Calculated properties

formula	system	theory	remark	result
two-atom system of uncharged F and Cu in free space	lowest electronic state found, head-on collision, vs. center-of-mass energy	scalar-relativistic PBE0	not checked against measurements	r_min at 1000 eV 0.3984 Å; r_min at 3000 eV 0.2561 Å
melt-quenched amorphous InGaZnO4 (quench rate 3 K/ps)	O atom (bonded to 1 In, 1 Ga and 1 Zn; 2.78 Å from the defect) at an O vacancy (charge +2; the missing O was bonded to 2 In, 1 Ga and 1 Zn; nearest metals Zn at 2.0 Å, In at 2.4 Å, Ga at 2.6 Å, In at 2.8 Å and Zn at 3.2 Å)	r2SCAN	such values missed their lab check; a learned potential made the glass	C_Q (e²qQ/h) of ¹⁷O 4.22 MHz; quadrupolar asymmetry 0.29